Task: estimate the LDA result for CoIr3Ga12 (Amm2) (remark: doubtful: it includes the strain energy of another functional's geometry).
Answer: mixing enthalpy with respect to P42/mnm IrGa3 and P42/mnm CoGa3 -1.383 meV atom⁻¹